{"compound": "BaSm4Si3O12Se", "space_group": "P63", "method": "the free ion's multiplets", "effective magnetic moment of the free f ion at 300 K [Bohr magnetons]": 1.6}